Q: What does ωB97M-V/SMD//B3LYP-D4 give for the aqueous oxidation of the Si-Ge bond of Si(GeH3)2(OH)-GeH3 (a cluster model of SiGe) by H2O2 with F⁻ (3 further explicit waters, etchant at 1 mol/L, its parts already together, multistep oxidation) (remark: this method missed its lab check; ωB97M-V's barriers for Ge and SiGe are far above those from measured etch rates)?
A: The ΔE‡_elec(gas) contribution to ΔG‡ (25 °C) is -62.0 kJ mol⁻¹, the implicit solvation contribution to the free energy barrier at 25 °C is 94.8 kJ mol⁻¹, the zero-point energy contribution to the Gibbs free energy of activation at 25 °C is -7.1 kJ mol⁻¹, the thermal contribution to the activation enthalpy (excluding zero-point energy) at 25 °C is 1.2 kJ mol⁻¹ and the entropic component of the activation free energy (−TΔS, 25 °C) is 52.3 kJ mol⁻¹.

Q: What does ωB97M-V/SMD//B3LYP-D4 give for the aqueous cleavage of the Si-P bond of SiH2(OH)-PH2 (a cluster model of phosphorus-doped silicon) by HF with H3O⁺ (1 M pre-complexed etchant, +3 explicit H2O, associative route) (remark: this method missed its lab check)?
A: The ΔE‡_elec(gas) contribution to ΔG‡ (25 °C) is -31.0 kJ mol⁻¹, the implicit solvation contribution to the free energy barrier at 25 °C is 23.0 kJ mol⁻¹, the zero-point energy contribution to the Gibbs free energy of activation at 25 °C is 9.0 kJ mol⁻¹, the thermal contribution to the activation enthalpy (excluding zero-point energy) at 25 °C is -0.9 kJ mol⁻¹ and the entropic component of the activation free energy (−TΔS, 25 °C) is 52.3 kJ mol⁻¹.

Q: What does ωB97M-V/SMD//B3LYP-D4 give for the aqueous cleavage of the Si-O bond of Si(OSiH3)3-OH (a cluster model of SiO2) by water (helped by F⁻) (3 further explicit waters, etchant at 1 mol/L, associative path) (remark: this method missed its lab check)?
A: The ΔE‡_elec(gas) contribution to ΔG‡ (25 °C) is -67.5 kJ mol⁻¹, the implicit solvation contribution to the free energy barrier at 25 °C is 63.9 kJ mol⁻¹, the zero-point energy contribution to the Gibbs free energy of activation at 25 °C is 6.4 kJ mol⁻¹, the thermal contribution to the activation enthalpy (excluding zero-point energy) at 25 °C is -8.9 kJ mol⁻¹ and the entropic component of the activation free energy (−TΔS, 25 °C) is 78.4 kJ mol⁻¹.

Task: estimate the ωB97M-V/SMD//B3LYP-D4 result for the aqueous Si-O bond scission in Si(NH2)3-OSiH3, a silicon oxynitride cluster, by HF in the presence of H3PO4 (1 M pre-complexed etchant, +3 explicit H2O, associative route) (remark: this method missed its lab check; probably overstates the barrier, as another protonated group would leave first; a deeper minimum may come first, from which it would be higher).
Answer: ΔE‡_elec(gas) contribution to ΔG‡ (25 °C) 171.3 kJ mol⁻¹, implicit solvation contribution to the free energy barrier at 25 °C -68.6 kJ mol⁻¹, zero-point energy contribution to the Gibbs free energy of activation at 25 °C -7.8 kJ mol⁻¹, thermal contribution to the activation enthalpy (excluding zero-point energy) at 25 °C -2.0 kJ mol⁻¹ and entropic component of the activation free energy (−TΔS, 25 °C) 4.5 kJ mol⁻¹

Task: estimate the ωB97M-V/SMD//B3LYP-D4 result for the aqueous oxidation of the Si-Si bond of Si(NH2)3-SiH3 (a cluster model of silicon-rich nitride) by HO2⁻ (3 further explicit waters, etchant at 1 mol/L, multistep oxidation) (remark: this method missed its lab check).
Answer: ΔE‡_elec(gas) contribution to ΔG‡ (25 °C) -92.9 kJ mol⁻¹, implicit solvation contribution to the free energy barrier at 25 °C 61.3 kJ mol⁻¹, zero-point energy contribution to the Gibbs free energy of activation at 25 °C 13.2 kJ mol⁻¹, thermal contribution to the activation enthalpy (excluding zero-point energy) at 25 °C -3.1 kJ mol⁻¹ and entropic component of the activation free energy (−TΔS, 25 °C) 58.9 kJ mol⁻¹